Calculated properties

Crystal & Symmetry & Case & Functional & Remark & Result \\
\hline
Sc-Al compound ScAl & Pm-3m, No. 221 & Si_Al, Δμ_i ≤ 0 and vacancy E_f ≥ 0 as the only bounds on the rich limits, no limits from other compounds & RPBE on r2SCAN geometries & not checked against measurements & solution energy (Sc-rich, Si from bulk Si) -0.81 eV; solution energy (Al-rich, Si from bulk Si) 0.05 eV \\
iridium monosilicide (IrSi) & Pnma, No. 62 & Os_i & PBEsol on r2SCAN geometries & not checked against measurements & solution energy (against bulk Os) 3.03 eV \\